| crystal | space group | theory | refractive index in the long-wavelength limit | electronic dielectric constant | refractive index at 589 nm | zero-frequency electronic birefringence Δn(0) | optical anisotropy Δn (589 nm) | Abbe coefficient | measured |
|---|---|---|---|---|---|---|---|---|---|
| C₄H₈CoO₇ | P-1, no. 2 | r2SCAN+U+rVV10 shifted to the HSE06 gap | 1.66 | 2.74 | 1.69 | 0.252 | 0.296 | 24 | - |
| NH4NaSO4·2H2O | P212121 | r2SCAN+rVV10 shifted to the HSE06 gap | 1.48 | 2.19 | 1.49 | 0.032 | 0.032 | 85 | refractive index 1.44 (lecontite, at 589 nm, least principal value) |